r²SCAN+rVV10 run on α-cristobalite SiO2(101) with 4.9 single silanols per nm², band of the scissor of CH2 bonded to C and N (mixed with the antisymmetric deformation of CH3 bonded to C; 2 modes per cell) at the reacting site after the step O-H* + SiMe3(NEt2) → O-SiMe2(NEt2)* + CH4, 1.6 nm² cell (remark: the product may have lower forms) finished: share of the assigned vibration in the band = 70 %